Formula & System & Functional & Bond length from Ba to Br [Å] & Shortest bond length from Ba to water [Å] & Longest bond length from Ba to water [Å] \\
\hline
aqueous [BaBr(H$_2$O)$_7$]⁺ ion & distorted dodecahedral, singlet & B3LYP-D4/C-PCM with no outer waters & 3.528 & 2.775 & 2.835 \\